compound & space group & system & method & remark & enthalpy of formation [eV atom⁻¹] & measured \\
\hline
RbSb2S4 & P-1 & - & DFT (LDA) & doubtful: it includes the strain energy of another functional's geometry & -0.6 & - \\
thortveitite-type Mn$_2$P$_2$O$_7$ & C2/m & - & DFT-r2SCAN & not the ground state; doubtful: it includes the strain energy of another functional's geometry & -2.3 & - \\
intermetallic LaSn$_4$ & Cmcm & - & DFT-PBE & - & -0.4 & - \\
ordered In$_{0.5}$Ga$_{0.5}$AlO$_3$ & R3 & - & optB88-vdW & doubtful: it includes the strain energy of another functional's geometry & -2.6 & - \\
CuPt-ordered InAlP2 & R3m & - & DFT-PBE & doubtful: it includes the strain energy of another functional's geometry & -0.4 & - \\
ordered SiAs$_{0.5}$P$_{0.5}$ & Cm & - & PET-OMat-S+D3(BJ) (machine-learned potential) & - & -0.1 & - \\
rhombohedral Al$_4$C$_3$ & R-3m & - & DFT-PBE & - & -0.1 & formation enthalpy -209 kJ/mol (298 K) \\
YNiAl & P-62m & - & DFT-PBE & - & -0.6 & - \\
α-SnO & - & - & SevenNet-0 (machine-learned potential) & doubtful: it includes the strain energy of another functional's geometry & -1.3 & formation enthalpy -285.8 kJ/mol (romarchite) \\
NbSiC$_2$ & R3m & - & PET-MAD-S 1.6 (machine-learned potential) & - & 0.0 & - \\
ordered In$_{0.75}$Ga$_{0.25}$Sb$_{0.5}$P$_{0.5}$ & Cmm2 & - & DFT-PBEsol & - & -0.1 & - \\
SnPt$_3$S$_2$Se$_6$ & P2/m & 2D form, 1 monolayer & rev-vdW-DF2 & doubtful: it includes the strain energy of another functional's geometry & -0.3 & - \\